Calculated properties

tetragonal NiCrCaP₂ [No. 119] by r2SCAN meta-GGA => 3d orbital population per Cr atom (occupied states) 5.2, EF-referenced center of mass of the occupied Cr 3d partial DOS -2.79 eV, 3d orbital population per Ni atom (occupied states) 8.9, EF-referenced center of mass of the occupied Ni 3d partial DOS -2.71 eV, 3p orbital population per P atom (occupied states) 4.1, EF-referenced center of mass of the occupied P 3p partial DOS -4.27 eV
orthorhombic Ni₄Mg₉Sc₁₁ [No. 65] by r2SCAN meta-GGA => 3d orbital population per Sc atom (occupied states) 2.0, EF-referenced center of mass of the occupied Sc 3d partial DOS -1.25 eV, 3d orbital population per Ni atom (occupied states) 8.9, EF-referenced center of mass of the occupied Ni 3d partial DOS -2.02 eV
rhombohedral PtY₈Se₃S₄ [No. 166] by r2SCAN meta-GGA => 4d orbital population per Y atom (occupied states) 2.2, 5d orbital population per Pt atom (occupied states) 8.9, EF-referenced center of mass of the occupied Pt 5d partial DOS -3.74 eV, 4p orbital population per Se atom (occupied states) 4.6, EF-referenced center of mass of the occupied Se 4p partial DOS -4.91 eV, 3p orbital population per S atom (occupied states) 4.7
orthorhombic Al₃NiMo₁₂ [No. 47] by r2SCAN meta-GGA => 4d orbital population per Mo atom (occupied states) 5.3, EF-referenced center of mass of the occupied Mo 4d partial DOS -2.58 eV, 3d orbital population per Ni atom (occupied states) 8.7, EF-referenced center of mass of the occupied Ni 3d partial DOS -2.02 eV, 3p orbital population per Al atom (occupied states) 2.2, EF-referenced center of mass of the occupied Al 3p partial DOS -3.19 eV
Zr2VNi9 [P4/mmm] by r2SCAN meta-GGA => 4d orbital population per Zr atom (occupied states) 3.3, EF-referenced center of mass of the occupied Zr 4d partial DOS -3.67 eV, 3d orbital population per V atom (occupied states) 3.9, EF-referenced center of mass of the occupied V 3d partial DOS -2.63 eV, 3d orbital population per Ni atom (occupied states) 8.8, EF-referenced center of mass of the occupied Ni 3d partial DOS -2.52 eV
SrMg9Pd2 [I41/amd] by r2SCAN meta-GGA => 4d orbital population per Pd atom (occupied states) 9.7, EF-referenced center of mass of the occupied Pd 4d partial DOS -3.12 eV
BaSr6Ca [Pm-3] by r2SCAN meta-GGA => 5p orbital population per Ba atom (occupied states) 6.0, EF-referenced center of mass of the occupied Ba 5p partial DOS -14.66 eV
orthorhombic Al₂PtSc₈ [No. 71] by r2SCAN meta-GGA => 3d orbital population per Sc atom (occupied states) 1.9, EF-referenced center of mass of the occupied Sc 3d partial DOS -1.35 eV, 5d orbital population per Pt atom (occupied states) 8.9, EF-referenced center of mass of the occupied Pt 5d partial DOS -4.21 eV, 3p orbital population per Al atom (occupied states) 2.9, EF-referenced center of mass of the occupied Al 3p partial DOS -1.91 eV
cubic AlPtZrLi [No. 216] by r2SCAN meta-GGA => 4d orbital population per Zr atom (occupied states) 3.2, centre of gravity of the occupied Zr 4d states with respect to the top of the valence band -1.93 eV, 5d orbital population per Pt atom (occupied states) 8.8, centre of gravity of the occupied Pt 5d states with respect to the top of the valence band -3.71 eV, 3p orbital population per Al atom (occupied states) 2.7, centre of gravity of the occupied Al 3p states with respect to the top of the valence band -2.14 eV
tetragonal Sc₂SbN [No. 129] by r2SCAN meta-GGA => 2p orbital population per N atom (occupied states) 4.2, EF-referenced center of mass of the occupied N 2p partial DOS -3.90 eV
orthorhombic PuCoO₄ [No. 65] by r²SCAN+U => 2p orbital population per O atom (occupied states) 4.6, centre of gravity of the occupied O 2p states with respect to the top of the valence band -3.15 eV
cubic InAuAgHf [No. 216] by r2SCAN meta-GGA => 5d orbital population per Hf atom (occupied states) 3.2, EF-referenced center of mass of the occupied Hf 5d partial DOS -3.08 eV, 4d orbital population per Ag atom (occupied states) 9.7, EF-referenced center of mass of the occupied Ag 4d partial DOS -6.02 eV, 5d orbital population per Au atom (occupied states) 9.5, EF-referenced center of mass of the occupied Au 5d partial DOS -5.81 eV
orthorhombic MgCeRbTe₃ [No. 63] by r²SCAN+rVV10 => 4p orbital population per Rb atom (occupied states) 6.0, centre of gravity of the occupied Rb 4p states with respect to the top of the valence band -11.56 eV, 5d orbital population per Ce atom (occupied states) 1.8, 4f orbital population per Ce atom (occupied states) 1.3, centre of gravity of the occupied Ce 4f states with respect to the top of the valence band -0.16 eV, 5s orbital population per Te atom (occupied states) 1.8
tetragonal Ga₁₀AuLa₂ [No. 139] by r2SCAN meta-GGA => 5d orbital population per La atom (occupied states) 2.0, EF-referenced center of mass of the occupied La 5d partial DOS -3.00 eV, 4f orbital population per La atom (occupied states) 0.2, EF-referenced center of mass of the occupied La 4f partial DOS -1.47 eV, 5d orbital population per Au atom (occupied states) 9.4, EF-referenced center of mass of the occupied Au 5d partial DOS -6.09 eV
trigonal TlRbB₂Cl₈ [No. 147] by r²SCAN+rVV10 => 4p orbital population per Rb atom (occupied states) 6.0, centre of gravity of the occupied Rb 4p states with respect to the top of the valence band -8.75 eV, 6s orbital population per Tl atom (occupied states) 2.0, centre of gravity of the occupied Tl 6s states with respect to the top of the valence band -2.46 eV, 6p orbital population per Tl atom (occupied states) 0.6, 2p orbital population per B atom (occupied states) 2.1
tetragonal Al₈Sc [No. 139] by r2SCAN meta-GGA => 3d orbital population per Sc atom (occupied states) 2.1, EF-referenced center of mass of the occupied Sc 3d partial DOS -2.10 eV, 3p orbital population per Al atom (occupied states) 2.1, EF-referenced center of mass of the occupied Al 3p partial DOS -4.22 eV
monoclinic ScNiAc₂O₆ [No. 12] by r²SCAN+U => 3d orbital population per Ni atom (occupied states) 8.0, centre of gravity of the occupied Ni 3d states with respect to the top of the valence band -3.39 eV, 3d orbital population per Sc atom (occupied states) 1.2, centre of gravity of the occupied Sc 3d states with respect to the top of the valence band -2.91 eV, 6d orbital population per Ac atom (occupied states) 1.0, centre of gravity of the occupied Ac 6d states with respect to the top of the valence band -2.75 eV
orthorhombic Al₅ZnRh₆ [No. 65] by r2SCAN meta-GGA => 4d orbital population per Rh atom (occupied states) 8.5, EF-referenced center of mass of the occupied Rh 4d partial DOS -3.20 eV, 3d orbital population per Zn atom (occupied states) 10, EF-referenced center of mass of the occupied Zn 3d partial DOS -7.47 eV, 3p orbital population per Al atom (occupied states) 2.1, EF-referenced center of mass of the occupied Al 3p partial DOS -4.56 eV
orthorhombic GaLaOS₂ [No. 29] by r2SCAN meta-GGA => 4p orbital population per Ga atom (occupied states) 1.3, centre of gravity of the occupied Ga 4p states with respect to the top of the valence band -4.15 eV, 2p orbital population per O atom (occupied states) 4.7, centre of gravity of the occupied O 2p states with respect to the top of the valence band -1.86 eV, 3p orbital population per S atom (occupied states) 4.6, centre of gravity of the occupied S 3p states with respect to the top of the valence band -2.19 eV
hexagonal Ga₂CuPtTi₂ [No. 187] by r2SCAN meta-GGA => 4s orbital population per Ga atom (occupied states) 1.2, EF-referenced center of mass of the occupied Ga 4s partial DOS -7.20 eV, 4p orbital population per Ga atom (occupied states) 2.7, EF-referenced center of mass of the occupied Ga 4p partial DOS -3.30 eV
triclinic C₁₃H₂₁BrN₂O [No. 2] by r²SCAN+rVV10 => 2p orbital population per C atom (occupied states) 2.9, centre of gravity of the occupied C 2p states with respect to the top of the valence band -4.73 eV, 1s orbital population per H atom (occupied states) 0.6, centre of gravity of the occupied H 1s states with respect to the top of the valence band -4.99 eV, 2p orbital population per O atom (occupied states) 5.0, centre of gravity of the occupied O 2p states with respect to the top of the valence band -3.35 eV
trigonal NbFe₃Sr₃Si₂O₁₄ [No. 150] by r²SCAN+U => 2p orbital population per O atom (occupied states) 5.2, centre of gravity of the occupied O 2p states with respect to the top of the valence band -2.30 eV
monoclinic Ti₃O₃N₂ [No. 8] by r2SCAN meta-GGA => 3d orbital population per Ti atom (occupied states) 2.0, centre of gravity of the occupied Ti 3d states with respect to the top of the valence band -3.34 eV, 2p orbital population per O atom (occupied states) 4.9, centre of gravity of the occupied O 2p states with respect to the top of the valence band -3.61 eV, 2p orbital population per N atom (occupied states) 4.1, centre of gravity of the occupied N 2p states with respect to the top of the valence band -1.99 eV
cubic Co₆La₁₂Si [No. 204] by r2SCAN meta-GGA => 3p orbital population per Si atom (occupied states) 3.1, EF-referenced center of mass of the occupied Si 3p partial DOS -1.63 eV